Relaxed structures from a DFT study of the step SiH2Cl* → SiH2* + Cl* (earlier: SiH2Cl2 dissociates at its bond to Cl) on bare Mo(110)

They can include metastable forms, forms that only their symmetry keeps from distorting, and reference structures, such as a clean host or a free molecule. Many lattices were held, and may come from another functional. Learned potentials proposed many of the starting structures, and made any amorphous part.

A slab (2 Cl, 2 H, 64 Mo and 1 Si atoms), relaxed in r2SCAN+rVV10 with the first 32 atoms held:
69
Lattice="10.8912 0 0 -3.6304 10.2683 0 0 0 20" pbc="T T F"
Mo 0.908 1.284 4.75
Mo 3.63 1.284 4.75
Mo 6.353 1.284 4.75
Mo 9.076 1.284 4.75
Mo 0 3.851 4.75
Mo 2.723 3.851 4.75
Mo 5.446 3.851 4.75
Mo 8.168 3.851 4.75
Mo -0.908 6.418 4.75
Mo 1.815 6.418 4.75
Mo 4.538 6.418 4.75
Mo 7.261 6.418 4.75
Mo -1.815 8.985 4.75
Mo 0.908 8.985 4.75
Mo 3.63 8.985 4.75
Mo 6.353 8.985 4.75
Mo 0 0 6.973
Mo 2.723 0 6.973
Mo 5.446 0 6.973
Mo 8.168 0 6.973
Mo -0.908 2.567 6.973
Mo 1.815 2.567 6.973
Mo 4.538 2.567 6.973
Mo 7.261 2.567 6.973
Mo -1.815 5.134 6.973
Mo 0.908 5.134 6.973
Mo 3.63 5.134 6.973
Mo 6.353 5.134 6.973
Mo -2.723 7.701 6.973
Mo 0 7.701 6.973
Mo 2.723 7.701 6.973
Mo 5.446 7.701 6.973
Mo 0.909 1.288 9.222
Mo 3.627 1.275 9.22
Mo 6.346 1.294 9.183
Mo 9.078 1.279 9.211
Mo 0.008 3.844 9.205
Mo 2.734 3.862 9.187
Mo 5.461 3.868 9.197
Mo 8.199 3.873 9.164
Mo -0.898 6.427 9.205
Mo 1.821 6.413 9.198
Mo 4.536 6.422 9.201
Mo 7.258 6.422 9.216
Mo -1.832 8.993 9.227
Mo 0.9 8.96 9.169
Mo 3.621 8.993 9.206
Mo 6.331 8.984 9.193
Mo 7.287 2.572 11.324
Mo 9.908 2.608 11.348
Mo 0.915 5.098 11.324
Mo 6.332 5.14 11.323
Mo 9.067 5.121 11.318
Mo 3.61 5.16 11.345
Mo -0.017 7.692 11.31
Mo 2.733 7.672 11.327
Mo 5.436 7.725 11.327
Mo 8.164 7.673 11.317
Mo -0.851 10.201 11.341
Mo 10.828 0.022 11.375
Mo 1.779 2.593 11.386
Mo 4.466 2.652 11.391
Mo 1.81 10.227 11.357
Mo 4.587 10.267 11.368
H 5.288 0.069 13.194
Si 5.952 1.612 13.193
H 4.457 2.453 13.226
Cl 1.462 0.876 13.255
Cl 6.276 1.661 15.222

A slab (2 Cl, 2 H, 64 Mo and 1 Si atoms), relaxed in rev-vdW-DF2 with the first 32 atoms held:
69
Lattice="10.8912 0 0 -3.6304 10.2683 0 0 0 20" pbc="T T F"
Mo 0.908 1.284 4.75
Mo 3.63 1.284 4.75
Mo 6.353 1.284 4.75
Mo 9.076 1.284 4.75
Mo 0 3.851 4.75
Mo 2.723 3.851 4.75
Mo 5.446 3.851 4.75
Mo 8.168 3.851 4.75
Mo -0.908 6.418 4.75
Mo 1.815 6.418 4.75
Mo 4.538 6.418 4.75
Mo 7.261 6.418 4.75
Mo -1.815 8.985 4.75
Mo 0.908 8.985 4.75
Mo 3.63 8.985 4.75
Mo 6.353 8.985 4.75
Mo 0 0 6.973
Mo 2.723 0 6.973
Mo 5.446 0 6.973
Mo 8.168 0 6.973
Mo -0.908 2.567 6.973
Mo 1.815 2.567 6.973
Mo 4.538 2.567 6.973
Mo 7.261 2.567 6.973
Mo -1.815 5.134 6.973
Mo 0.908 5.134 6.973
Mo 3.63 5.134 6.973
Mo 6.353 5.134 6.973
Mo -2.723 7.701 6.973
Mo 0 7.701 6.973
Mo 2.723 7.701 6.973
Mo 5.446 7.701 6.973
Mo 0.909 1.286 9.215
Mo 3.628 1.276 9.217
Mo 6.345 1.294 9.18
Mo 9.078 1.278 9.205
Mo 0.008 3.845 9.199
Mo 2.733 3.861 9.183
Mo 5.461 3.865 9.195
Mo 8.197 3.873 9.157
Mo -0.899 6.427 9.2
Mo 1.82 6.413 9.193
Mo 4.536 6.421 9.197
Mo 7.257 6.42 9.211
Mo -1.832 8.992 9.222
Mo 0.901 8.961 9.165
Mo 3.621 8.993 9.202
Mo 6.331 8.984 9.187
Mo 7.288 2.572 11.318
Mo 9.91 2.609 11.335
Mo 0.914 5.101 11.319
Mo 6.335 5.141 11.318
Mo 9.066 5.123 11.313
Mo 3.612 5.16 11.34
Mo -0.014 7.69 11.309
Mo 2.73 7.673 11.32
Mo 5.438 7.722 11.324
Mo 8.161 7.675 11.31
Mo -0.846 10.197 11.331
Mo 10.833 0.027 11.369
Mo 1.769 2.588 11.378
Mo 4.46 2.652 11.381
Mo 1.815 10.225 11.351
Mo 4.587 10.265 11.358
H 5.297 0.071 13.2
Cl 1.477 0.861 13.249
Si 5.957 1.622 13.202
H 4.448 2.45 13.228
Cl 6.269 1.67 15.251

A slab (2 Cl, 2 H, 64 Mo and 1 Si atoms), relaxed in PBEsol with the first 32 atoms held:
69
Lattice="10.8912 0 0 -3.6304 10.2683 0 0 0 20" pbc="T T F"
Mo 0.908 1.284 4.75
Mo 3.63 1.284 4.75
Mo 6.353 1.284 4.75
Mo 9.076 1.284 4.75
Mo 0 3.851 4.75
Mo 2.723 3.851 4.75
Mo 5.446 3.851 4.75
Mo 8.168 3.851 4.75
Mo -0.908 6.418 4.75
Mo 1.815 6.418 4.75
Mo 4.538 6.418 4.75
Mo 7.261 6.418 4.75
Mo -1.815 8.985 4.75
Mo 0.908 8.985 4.75
Mo 3.63 8.985 4.75
Mo 6.353 8.985 4.75
Mo 0 0 6.973
Mo 2.723 0 6.973
Mo 5.446 0 6.973
Mo 8.168 0 6.973
Mo -0.908 2.567 6.973
Mo 1.815 2.567 6.973
Mo 4.538 2.567 6.973
Mo 7.261 2.567 6.973
Mo -1.815 5.134 6.973
Mo 0.908 5.134 6.973
Mo 3.63 5.134 6.973
Mo 6.353 5.134 6.973
Mo -2.723 7.701 6.973
Mo 0 7.701 6.973
Mo 2.723 7.701 6.973
Mo 5.446 7.701 6.973
Mo 8.198 3.875 9.134
Mo 0.898 8.958 9.141
Mo 0.909 1.286 9.19
Mo 3.626 1.274 9.191
Mo 6.346 1.296 9.151
Mo 9.078 1.278 9.182
Mo 0.008 3.844 9.176
Mo 2.736 3.863 9.16
Mo 5.463 3.868 9.168
Mo -0.899 6.427 9.177
Mo 1.82 6.413 9.17
Mo 4.536 6.421 9.174
Mo 7.257 6.421 9.187
Mo -1.835 8.992 9.198
Mo 3.621 8.993 9.179
Mo 6.328 8.983 9.163
Mo 8.213 0.002 11.309
Mo 10.83 0.029 11.314
Mo 1.771 2.587 11.324
Mo 4.469 2.648 11.329
Mo 7.29 2.574 11.263
Mo 9.912 2.61 11.285
Mo 0.914 5.1 11.265
Mo 6.333 5.141 11.263
Mo 9.068 5.123 11.258
Mo 3.612 5.159 11.287
Mo -0.013 7.691 11.254
Mo 2.732 7.668 11.267
Mo 5.437 7.726 11.268
Mo 8.162 7.675 11.257
Mo -0.851 10.2 11.282
Mo 1.813 10.224 11.294
H 5.273 0.039 13.121
Si 5.95 1.603 13.12
Cl 1.465 0.867 13.154
H 4.436 2.463 13.155
Cl 6.231 1.635 15.162

A slab (2 Cl, 2 H, 64 Mo and 1 Si atoms), relaxed in r2SCAN+rVV10 with the first 32 atoms held:
69
Lattice="10.8912 0 0 -3.6304 10.2683 0 0 0 20" pbc="T T F"
Mo 0.908 1.284 4.75
Mo 3.63 1.284 4.75
Mo 6.353 1.284 4.75
Mo 9.076 1.284 4.75
Mo 0 3.851 4.75
Mo 2.723 3.851 4.75
Mo 5.446 3.851 4.75
Mo 8.168 3.851 4.75
Mo -0.908 6.418 4.75
Mo 1.815 6.418 4.75
Mo 4.538 6.418 4.75
Mo 7.261 6.418 4.75
Mo -1.815 8.985 4.75
Mo 0.908 8.985 4.75
Mo 3.63 8.985 4.75
Mo 6.353 8.985 4.75
Mo 0 0 6.973
Mo 2.723 0 6.973
Mo 5.446 0 6.973
Mo 8.168 0 6.973
Mo -0.908 2.567 6.973
Mo 1.815 2.567 6.973
Mo 4.538 2.567 6.973
Mo 7.261 2.567 6.973
Mo -1.815 5.134 6.973
Mo 0.908 5.134 6.973
Mo 3.63 5.134 6.973
Mo 6.353 5.134 6.973
Mo -2.723 7.701 6.973
Mo 0 7.701 6.973
Mo 2.723 7.701 6.973
Mo 5.446 7.701 6.973
Mo 0.901 1.278 9.205
Mo 3.619 1.29 9.237
Mo 6.359 1.285 9.16
Mo 9.081 1.282 9.205
Mo 0.009 3.843 9.219
Mo 2.738 3.853 9.217
Mo 5.437 3.856 9.223
Mo 8.186 3.873 9.156
Mo -0.896 6.426 9.195
Mo 1.826 6.41 9.208
Mo 4.54 6.442 9.177
Mo 7.258 6.42 9.213
Mo -1.831 8.99 9.219
Mo 0.894 8.969 9.164
Mo 3.619 8.991 9.201
Mo 6.325 8.992 9.196
Mo 7.272 2.604 11.331
Mo 9.931 2.611 11.329
Mo 6.348 5.147 11.307
Mo 9.075 5.124 11.327
Mo 0.834 5.162 11.329
Mo -0.02 7.692 11.31
Mo 2.735 7.655 11.316
Mo 5.421 7.725 11.314
Mo 8.157 7.683 11.305
Mo -0.86 10.193 11.347
Mo 8.197 0.019 11.401
Mo 10.841 0.034 11.354
Mo 1.781 2.59 11.424
Mo 4.638 2.555 11.411
Mo 3.619 5.158 11.358
Mo 1.782 10.237 11.358
H 5.251 0.019 13.184
Si 6.478 1.209 13.212
Cl 1.422 0.771 13.271
Cl 3.307 3.58 13.285
H 6.467 1.278 14.697

A slab (2 Cl, 2 H, 64 Mo and 1 Si atoms), relaxed in rev-vdW-DF2 with the first 32 atoms held:
69
Lattice="10.8912 0 0 -3.6304 10.2683 0 0 0 20" pbc="T T F"
Mo 0.908 1.284 4.75
Mo 3.63 1.284 4.75
Mo 6.353 1.284 4.75
Mo 9.076 1.284 4.75
Mo 0 3.851 4.75
Mo 2.723 3.851 4.75
Mo 5.446 3.851 4.75
Mo 8.168 3.851 4.75
Mo -0.908 6.418 4.75
Mo 1.815 6.418 4.75
Mo 4.538 6.418 4.75
Mo 7.261 6.418 4.75
Mo -1.815 8.985 4.75
Mo 0.908 8.985 4.75
Mo 3.63 8.985 4.75
Mo 6.353 8.985 4.75
Mo 0 0 6.973
Mo 2.723 0 6.973
Mo 5.446 0 6.973
Mo 8.168 0 6.973
Mo -0.908 2.567 6.973
Mo 1.815 2.567 6.973
Mo 4.538 2.567 6.973
Mo 7.261 2.567 6.973
Mo -1.815 5.134 6.973
Mo 0.908 5.134 6.973
Mo 3.63 5.134 6.973
Mo 6.353 5.134 6.973
Mo -2.723 7.701 6.973
Mo 0 7.701 6.973
Mo 2.723 7.701 6.973
Mo 5.446 7.701 6.973
Mo 8.184 3.874 9.149
Mo 0.902 1.279 9.2
Mo 3.619 1.291 9.233
Mo 6.358 1.285 9.155
Mo 9.082 1.28 9.2
Mo 0.009 3.841 9.213
Mo 2.737 3.851 9.212
Mo 5.435 3.857 9.219
Mo -0.898 6.427 9.191
Mo 1.827 6.41 9.204
Mo 4.539 6.441 9.173
Mo 7.257 6.419 9.209
Mo -1.831 8.99 9.215
Mo 0.894 8.969 9.159
Mo 3.62 8.992 9.198
Mo 6.325 8.992 9.19
Mo 7.275 2.604 11.319
Mo 9.932 2.614 11.32
Mo 6.349 5.15 11.302
Mo 9.071 5.127 11.324
Mo 0.832 5.165 11.32
Mo -0.019 7.69 11.311
Mo 2.732 7.657 11.31
Mo 5.422 7.724 11.313
Mo 8.155 7.683 11.3
Mo -0.859 10.189 11.336
Mo 1.787 10.231 11.35
Mo 8.2 0.015 11.393
Mo 10.842 0.038 11.351
Mo 1.78 2.59 11.414
Mo 4.638 2.55 11.4
Mo 3.615 5.158 11.352
H 5.271 0.003 13.188
Si 6.488 1.212 13.215
Cl 1.437 0.761 13.265
Cl 3.324 3.568 13.276
H 6.474 1.287 14.712

A slab (2 Cl, 2 H, 64 Mo and 1 Si atoms), relaxed in PBEsol with the first 32 atoms held:
69
Lattice="10.8912 0 0 -3.6304 10.2683 0 0 0 20" pbc="T T F"
Mo 0.908 1.284 4.75
Mo 3.63 1.284 4.75
Mo 6.353 1.284 4.75
Mo 9.076 1.284 4.75
Mo 0 3.851 4.75
Mo 2.723 3.851 4.75
Mo 5.446 3.851 4.75
Mo 8.168 3.851 4.75
Mo -0.908 6.418 4.75
Mo 1.815 6.418 4.75
Mo 4.538 6.418 4.75
Mo 7.261 6.418 4.75
Mo -1.815 8.985 4.75
Mo 0.908 8.985 4.75
Mo 3.63 8.985 4.75
Mo 6.353 8.985 4.75
Mo 0 0 6.973
Mo 2.723 0 6.973
Mo 5.446 0 6.973
Mo 8.168 0 6.973
Mo -0.908 2.567 6.973
Mo 1.815 2.567 6.973
Mo 4.538 2.567 6.973
Mo 7.261 2.567 6.973
Mo -1.815 5.134 6.973
Mo 0.908 5.134 6.973
Mo 3.63 5.134 6.973
Mo 6.353 5.134 6.973
Mo -2.723 7.701 6.973
Mo 0 7.701 6.973
Mo 2.723 7.701 6.973
Mo 5.446 7.701 6.973
Mo 6.36 1.287 9.126
Mo 8.186 3.876 9.125
Mo 4.539 6.443 9.149
Mo 0.892 8.965 9.134
Mo 0.901 1.277 9.173
Mo 3.616 1.293 9.21
Mo 9.081 1.281 9.176
Mo 0.01 3.841 9.191
Mo 2.739 3.852 9.185
Mo 5.436 3.859 9.195
Mo -0.898 6.427 9.167
Mo 1.826 6.41 9.18
Mo 7.257 6.42 9.185
Mo -1.834 8.989 9.192
Mo 3.62 8.991 9.174
Mo 6.323 8.991 9.167
Mo 6.35 5.15 11.249
Mo 8.156 7.683 11.247
Mo 8.196 0.02 11.339
Mo 10.841 0.041 11.295
Mo 7.278 2.605 11.264
Mo 9.93 2.618 11.269
Mo 9.073 5.129 11.269
Mo 0.831 5.167 11.268
Mo 3.613 5.157 11.298
Mo -0.02 7.691 11.257
Mo 2.731 7.654 11.259
Mo 5.421 7.724 11.258
Mo -0.86 10.188 11.287
Mo 1.786 10.228 11.29
Mo 4.643 2.549 11.351
Mo 1.779 2.591 11.368
Si 6.467 1.211 13.132
H 1.618 10.25 13.109
Cl 1.43 0.782 13.166
Cl 3.313 3.561 13.176
H 6.45 1.272 14.633
